Li7F (P4/nmm, tetragonal) | r²SCAN+rVV10 | mean atomic volume: 17 Å³ per atom
NaLi2AuS2 (Ibam, orthorhombic) | a calculation of effective masses (r²SCAN on HSE06's structure, without spin-orbit coupling) | average hole effective mass (r2SCAN): 0.80 mₑ | electron density-of-states effective mass: 0.96 mₑ | effective electron mass mn* in the direction of lowest mass: 0.52 mₑ | heaviest principal electron mass: 0.82 mₑ | vertical energy gap from the conduction band edge to the next band up: 0.41 eV | valence-band DOS effective mass: 1.71 mₑ
MgZr2Te (Fm-3m, cubic) | r²SCAN+rVV10, from the optical spectrum | Drude plasma energy ħω_p: 4.15 eV
K2SnO3 (Pnma), gap: HSE06, wavelength: 589, thickness: 500 | r²SCAN with independent particles and HSE06's gap, where absorption reaches 1 per μm | photon energy at α = 1 × 10⁴ cm⁻¹: 4.08 eV
CsCuMgTe2 (Cccm, orthorhombic) | r²SCAN+rVV10 | calculated bandgap: 2.1 eV
CaMg(TeO3)2 (R-3, rhombohedral) | r2SCAN | mean atomic volume: 14 Å³ per atom
La2NiH6 (Fm-3m, cubic) | r2SCAN | ΔEf: -0.5 eV atom⁻¹
Ti3Si (P63/mmc, hexagonal) | r2SCAN | density ρ: 4.61 g/cm^3 | energy relative to competing phases: 59 meV atom⁻¹ | cohesive energy Ec: 5.16 eV atom⁻¹ | total density of states (TDOS) at EF: 0.82 per eV per atom
YAu9 (P4/m, tetragonal) | r2SCAN | solar absorptance of a flat surface: 33 % | plasmonic figure of merit −ε′/ε″ at 633 nm: 0.75 | R at 633 nm: 67 % | luminous transmittance in daylight (10 nm film): 32 %
ZnSn4O2(BO3)2 (P-4, tetragonal) | HSE06 | calculated bandgap: 2.9 eV
Zr2RhIrBi2 (P-4m2, tetragonal) | r²SCAN+rVV10 | electron density-of-states effective mass: 0.32 mₑ | effective electron mass mn* in the direction of lowest mass: 0.34 mₑ | heaviest principal electron mass: 0.39 mₑ | vertical energy gap from the conduction band edge to the next band up: 0.33 eV | valence-band DOS effective mass: 1.68 mₑ | smallest principal effective mass of holes: 0.56 mₑ
RaCO3 (P63mc, hexagonal) | HSE06 | calculated bandgap: 6.0 eV